First-principles data

When the reaction Sn-O + CH3OH → Sn-OCH3 + H-O of one molecule with one Sn-O bond in non-crystalline SnO2 (at a typical 2.11 Å bond making Sn–O–Sn angles of 104° and 104°, target Sn bonded to 6 O, leaving O to 3 Sn) is calculated with PBE0-D3(BJ) on r2SCAN+rVV10 geometries (remark: a learned potential made the glass; the molecule falls apart with no barrier), the calculated cell bandgap at the Γ point after the reaction is 2.93 eV.
When Ru substituting for Os at the I2 intrinsic stacking fault on (0001) in Os (osmium) (space group P6_3/mmc) is calculated with r2SCAN, the Bader charge of Ru at the site nearest the fault plane is 0.10 e, the d_min(Ru–X) at the site nearest the fault plane, X = any neighboring atom is 2.671 angstrom, the Bader charge of Ru far from the fault is 0.11 e, the nearest-neighbor distance of Ru far from the fault is 2.673 angstrom and the relaxation volume far from the fault is -0.5 Å^3.
When the reaction of Zn(C2H5)(OH) with H2O to form Zn(OH)2 and C2H6 in the gas phase is calculated with ωB97X-D3(BJ), the S(products) − S(reactants) at 298 K and 1 bar is -11.4 J/(mol K) and the ZPE contribution to the enthalpy of reaction is 4.5 kJ mol⁻¹.
We ran PBEsol on a self-supporting film (orientation (111), thickness 1.13 nm) of Pt (platinum) (space group Fm-3m) (slab of 5 atomic layers, ordered F adlayer (7.5 atoms/nm²) on the top surface) and found that its F height above the topmost atom of the film is 1.93 angstrom and its shortest F(ads)–Pt interatomic distance is 1.93 angstrom.
When the gas-phase EtCp protonolysis (EtCp)Rh(CO)2 + HBr → RhBr(CO)2 + EtCpH (EtCpH: 1-ethylcyclopentadiene) is calculated with r2SCAN-D4//ωB97X-D3(BJ) (remark: the same calculation in ωB97M-V missed its lab check on transition metals' reaction enthalpies), the enthalpy change from reactants to products at 298 K is 83.3 kJ mol⁻¹.
We ran optB88-vdW//rev-vdW-DF2 on HCOOH* → COOH* + H* on Ir(111) precovered with 1.9 hfac nm⁻² (1.61 nm² cell, hfac: hexafluoroacetylacetonate) (remark: not checked against measurements) and found that its ΔE_r (each adsorbed species calculated separately) is -0.41 eV.
When the reaction Ru(Me-amd)2(CO)2* → Ru(Me-amd)2(CO)* + CO* on Ru(0001) precovered with 13.2 Al per nm² (1.59 nm² cell, Me-amd: N,N'-dimethylacetamidinate) is calculated with optB88-vdW//rev-vdW-DF2 (remark: the same calculation in rev-vdW-DF2 missed its lab check on clean surfaces' barriers; the surface itself rearranges; the search may have missed a lower arrangement of the layer; the clean surface was searched harder than the layer; it binds differently on the clean surface), the transition-state destabilization relative to the clean surface, both energies referenced to the gas (positive = less stable) is 3.90 eV.
We ran HSE06 on interstitial Cr in HfZrO4 (space group P21) (an ordered alloy) (remark: a lower state may be missing; less sure for a partly filled d or f shell; the host's gap may be too narrow; this method missed its lab check) and found that its (+3/+4) transition level above the valence band is 0.78 eV, its (+3/+4) transition level below the conduction band is 4.96 eV, its (+2/+3) triple donor level above the valence band is 3.54 eV, its (+2/+3) triple donor level below the conduction band is 2.19 eV, its (+1/+2) double donor level above the valence band is 4.08 eV and its (+1/+2) double donor level below the conduction band is 1.66 eV.